Simulation summary

r2SCAN ΔSCF on r2SCAN+rVV10 geometries run on F/a-HfO₂ at 6.7 F atoms nm⁻², C atom (bonded to 3 H and C; one of 2 alike) of intact adsorbed ZnEt2, adsorbate coverage of 0.84 per nm² (remark: its lab check passed, but had no case like this; one small patch, and a learned potential made the glass; the surface is metastable, as it has a lower form; a bond of the surface opens) finished: BE(C 1s) relative to E_vac of the surface prior to adsorption (single-line experimental calibration) = 289.95 eV
r2SCAN ΔSCF on r2SCAN+rVV10 geometries run on uncovered (110) face of molybdenum, C atom (in C2H6FSi; bonded to 3 H and Si) of reacted SiMe3F (split into C2H6FSi (on Mo) and CH3 (on Mo)), adsorbate coverage of 0.89 per nm² (remark: its lab check passed, but had no case like this; other products may be lower) finished: C 1s core-level binding energy (CLBE, Fermi-level reference, aligned to one measured peak) = 284.30 eV
r2SCAN ΔSCF on r2SCAN+rVV10 geometries run on OH-terminated α-cristobalite SiO₂(101) bearing 4.9 single Si–OH groups per square nanometer, C atom (in a molecule with no bond to the surface; bonded to H, 2 C and Ir; C-C 1.43 Å, C-Ir 2.27 Å; one of 4 alike) of intact adsorbed (1,5-cyclooctadiene)(ethylcyclopentadienyl)iridium, adsorbate coverage of 0.61 per nm² (remark: its lab check passed, but had no case like this) finished: BE(C 1s) relative to E_vac of the surface prior to adsorption (single-line experimental calibration) = 290.11 eV
HSE06 ΔSCF on r2SCAN+rVV10 geometries run on amorphous Al₂O₃ with 7.2 OH groups/nm², C atom (bonded to 3 H and C; 5.2 Å above the adsorbate-free surface's top heavy atom; one of 3 alike) of intact adsorbed Hf(NEtMe)4, adsorbate coverage of 0.45 per nm² (remark: its lab check passed, but had no case like this; one small patch, and a learned potential made the glass; the surface is metastable, as it has a lower form; at best metastable, as a reacted form is lower) finished: BE(C 1s) relative to E_vac of the surface prior to adsorption (single-line experimental calibration) = 290.13 eV
PBEsol ΔSCF on r2SCAN+rVV10 geometries run on hydroxylated monoclinic ZrO2(-111), with 4.5 bridging OH per nm², C atom (bonded to H, O and C, and to O of the surface) of intact adsorbed MeCHO, coverage 0.75 per nm² (remark: its lab check passed, but had no case like this; a bond of the surface opens) finished: BE(C 1s) relative to E_vac of the surface prior to adsorption (single-line experimental calibration) = 292.44 eV
r2SCAN ΔSCF on r2SCAN+rVV10 geometries run on bare Cu(111), C atom (bonded to 3 H and N; one of 6 alike) of intact adsorbed ZrCp(NMe2)3, coverage 0.67 per nm² (remark: its lab check passed, but had no case like this) finished: C 1s core-level binding energy (CLBE, Fermi-level reference, aligned to one measured peak) = 285.53 eV
HSE06 ΔSCF on r2SCAN+rVV10 geometries run on bare (10-10) β-Si₃N₄, C atom (bonded to 2 O and C, and to Si of the surface) of intact adsorbed acetic acid, adsorbate coverage of 0.76 per nm² (remark: its lab check passed, but had no case like this; at best metastable, as a reacted form is lower; a bond of the surface opens) finished: BE(C 1s) relative to E_vac of the surface prior to adsorption (single-line experimental calibration) = 292.65 eV
PBEsol ΔSCF on r2SCAN+rVV10 geometries run on Si(100)-(2×1):H,OH with one of each on every dimer and all OH along the same edge of the row, C atom (in a molecule with no bond to the surface; bonded to 3 H and N; one of 2 alike) of intact adsorbed HNMe2, adsorbate coverage of 0.85 per nm² (remark: the surface is metastable, as it has a lower form) finished: BE(C 1s) relative to E_vac of the surface prior to adsorption (single-line experimental calibration) = 290.38 eV
PBEsol ΔSCF on r2SCAN+rVV10 geometries run on hydroxyl-terminated wurtzite ZnO(0001) with bridging OH at a surface density of 5.6 nm⁻², C atom (in C2H5; bonded to 2 H and C, and to Zn of the surface) of reacted AlEt3 (split into C4H10Al (on O) and C2H5 (on Zn)), adsorbate coverage of 0.92 per nm² (remark: its lab check passed, but had no case like this; the slab has an unscreened polarization field; the slab's own field lowers the top's lines by roughly 0.2 eV against the substrate's; other products may be lower) finished: BE(C 1s) relative to E_vac of the surface prior to adsorption (single-line experimental calibration) = 286.70 eV
r2SCAN ΔSCF on r2SCAN+rVV10 geometries run on bare Ge(100), with buckled dimers (p(2×2)), C atom (bonded to 3 H and Al, and to Ge of the surface) of intact adsorbed AlMe3, coverage 0.78 per nm² (remark: its lab check passed, but had no case like this; at best metastable, as a reacted form is lower) finished: BE(C 1s) relative to E_vac of the surface prior to adsorption (single-line experimental calibration) = 289.32 eV
PBEsol ΔSCF on r2SCAN+rVV10 geometries run on OH-terminated anatase TiO₂(001) (4.7 terminal OH nm⁻²), C atom (bonded to H, O and C, and to O of the surface) of intact adsorbed butanal, adsorbate coverage of 0.78 per nm² (remark: the real surface's full reconstruction is left out; at best metastable, as a reacted form is lower; a bond of the surface opens) finished: BE(C 1s) relative to E_vac of the surface prior to adsorption (single-line experimental calibration) = 293.57 eV